* regular silicon-silicon bond near the interface of SiO2 with (110) silicon (structural model 2), Δz = 1.8 Å into Si from interface 2, bonded to 1 O, 3 Si: HSE06 (remark: one site in one model; shallow levels aren't counted) charge state stable for all Fermi levels in the Si band gap 0.00 e